Q: What does r²SCAN+D4 give for ThZr3S8 (space group P-3m1)?
A: The theoretical band-gap energy is 1.61 eV.

Task: estimate the DFT-r2SCAN result for Sr8Hf3Ge5O24 (space group P4/m).
Answer: theoretical band-gap energy 3.65 eV

Q: What does DFT-r2SCAN give for tetragonal Pt<sub>2</sub>Pd<sub>5</sub>IrCo<sub>2</sub> (space group P4/mmm, tetragonal)?
A: The D<sub>calc</sub> is 14.34 g cm⁻³, the cohesive energy E<sub>c</sub> is 4.84 eV/atom and the total DOS at the Fermi energy is 1.13 per eV per atom.

Q: What does DFT-r2SCAN give for BiScO4 (space group Cmmm)?
A: The D<sub>calc</sub> is 6.83 g cm⁻³, the energy relative to competing phases is 22 meV per atom and the cohesive energy E<sub>c</sub> is 5.08 eV/atom.